DFT results

BaSr7Sn16 in No. 6 / optB88-vdW (remark: doubtful: it includes the strain energy of another functional's geometry) / energy of mixing ΔE_mix (reference states: BaSn2 and SrSn2, both in space group Pnma) 9.617 meV atom⁻¹